CH3NCCH2 on Al-terminated Ni2Al3(10-11)
functional: r2SCAN+rVV10//rev-vdW-DF2
remark: the same calculation in rev-vdW-DF2 missed its lab check on binding energies
harmonic free energy of adsorption at 10 Pa (200 °C): -1.93 eV
harmonic free energy of adsorption at 10 Pa (300 °C): -1.63 eV
harmonic free energy of adsorption at 10 Pa (400 °C): -1.33 eV